Computed values

Formula, Symmetry, Case, Theory, ⁶⁹Ga quadrupole coupling constant [MHz], net unpaired spin inside the atomic Voronoi polyhedron [electrons]
wurtzite GaN, P6₃mc, "Os-for-Ga substitution (Os_Ga), charge 0, spin 1/2, about Cs symmetry, nucleus: Ga with 4 N at 1.94 to 1.97 Å, 3.32 Å from the atom with the most spin, mean of 2 alike", DD-PBE0 on HSE06 geometries, 5.76, 0.005
β-Ga₂O₃, -, "Be–Al complex (Be_Ga–Al_Ga), charge 0, spin 1/2, on the Ga site with 4 O at a mean 1.84 Å and the Ga site with 6 O at a mean 2.00 Å, about C1 symmetry, nucleus: Ga with 6 O at 1.92 to 2.08 Å, 2.08 Å from the atom with the most spin, the lower in isotropic coupling's size of 2 such", r2SCAN on HSE06 geometries, 18.4, -0.007